{"formula": "ordered ScNi2Si0.5Ge0.5C", "sg": "Amm2", "xc": "PBEsol", "ΔEf [eV/atom]": -0.48}
{"formula": "Ta3TiW2Pt2", "sg": "I4mm", "xc": "LDA", "remark": "doubtful: it includes the strain energy of another functional's geometry", "ΔEf [eV/atom]": -0.36}
{"formula": "GaNb", "sg": "Pnma", "xc": "HSE06", "ΔEf [eV/atom]": -0.42}
{"formula": "AlO8Sc3Zn2", "sg": "R-3m", "xc": "WC", "remark": "doubtful: it includes the strain energy of another functional's geometry", "ΔEf [eV/atom]": -2.88}
{"formula": "C10H2F4O2Se", "sg": "P-1", "xc": "GAM", "remark": "doubtful: it includes the strain energy of another functional's geometry", "ΔEf [eV/atom]": -0.46}
{"formula": "ZrC12", "sg": "Fm-3m", "xc": "RPA@r²SCAN", "ΔEf [eV/atom]": 2.29}
{"formula": "O7Sn2Ta2", "sg": "C2/m", "xc": "r2SCAN", "ΔEf [eV/atom]": -2.39}
{"formula": "Ni2Se3", "sg": "R-3m", "xc": "TM", "remark": "doubtful: it includes the strain energy of another functional's geometry", "ΔEf [eV/atom]": -0.22}
{"formula": "PdSbZr", "sg": "Pnma", "xc": "HSE06", "ΔEf [eV/atom]": -0.95}
{"formula": "BrCl2Rb", "sg": "R-3m", "xc": "PBEsol", "ΔEf [eV/atom]": -1.16, "observed": "BrCl2Rb (phase not stated): formation enthalpy -116.2 kcal/mol (298 K)"}
{"formula": "ZnCu7", "sg": "Fm-3m", "xc": "MACE-MPA-0 (machine-learned potential)", "ΔEf [eV/atom]": -0.03}
{"formula": "Rb2SeSnTe", "sg": "P2_1/m", "xc": "optB88-vdW", "remark": "doubtful: it includes the strain energy of another functional's geometry", "ΔEf [eV/atom]": -0.91}
{"formula": "GdO4Sb", "sg": "I4_1/a", "xc": "MACE-MPA-0+D3(BJ) (machine-learned potential)", "ΔEf [eV/atom]": -2.57}
{"formula": "CdO3Zr", "sg": "R-3c", "xc": "PBEsol", "ΔEf [eV/atom]": -2.51}
{"formula": "CuZnS2", "sg": "P3m1", "xc": "r2SCAN", "ΔEf [eV/atom]": -0.59}
{"formula": "AlIrZr", "sg": "P-62m", "xc": "r2SCAN", "remark": "doubtful: it includes the strain energy of another functional's geometry", "ΔEf [eV/atom]": -1.03}
{"formula": "S2Te4Ti3", "sg": "P3m1", "xc": "HSE06+D3(BJ)", "remark": "doubtful: it includes the strain energy of another functional's geometry", "ΔEf [eV/atom]": -1.04}
{"formula": "Mg7O8Sn", "sg": "R-3m", "xc": "LDA", "remark": "doubtful: it includes the strain energy of another functional's geometry", "ΔEf [eV/atom]": -2.85}
{"formula": "GaNOZn", "sg": "Pca2_1", "xc": "r2SCAN", "ΔEf [eV/atom]": -1.17}
{"formula": "Pb2Sn4ZnCdTe8", "sg": "Fmmm", "xc": "SOGGA", "ΔEf [eV/atom]": -0.27}
{"formula": "SeTeTi", "sg": "P3m1", "xc": "optB88-vdW", "ΔEf [eV/atom]": -1.02}
{"formula": "InSrZn", "sg": "C2/m", "xc": "PBEsol", "ΔEf [eV/atom]": -0.37}
{"formula": "Ba3P2O2Se6", "sg": "P-3m1", "xc": "MACE-MPA-0 (machine-learned potential)", "ΔEf [eV/atom]": -1.54}
{"formula": "S2Se2VZr", "sg": "C2/m", "xc": "rev-vdW-DF2", "ΔEf [eV/atom]": -1.12}
{"formula": "AlCu11", "sg": "C2/m", "xc": "PBEsol", "ΔEf [eV/atom]": -0.07}
{"formula": "Cu2HgSc3", "sg": "P4/mmm", "xc": "PBEsol", "ΔEf [eV/atom]": -0.36}
{"formula": "CoPdRhY4", "sg": "P2/m", "xc": "r2SCAN", "ΔEf [eV/atom]": -0.51}
{"formula": "Sr2VInAl2S8", "sg": "P-42m", "xc": "r²SCAN+rVV10", "ΔEf [eV/atom]": -1.58}
{"formula": "AgGaZr", "sg": "P6_3/mmc", "xc": "optB88-vdW", "ΔEf [eV/atom]": -0.30}
{"formula": "PbBi2O4", "sg": "C2/m", "xc": "MACE-MPA-0 (machine-learned potential)", "ΔEf [eV/atom]": -1.23}
{"formula": "rhombohedral In2S4Zn", "sg": "R3m", "xc": "LDA", "ΔEf [eV/atom]": -0.67}
{"formula": "ordered NaBr0.5I0.5", "sg": "P4/mmm", "xc": "PBEsol+D3", "ΔEf [eV/atom]": -1.79}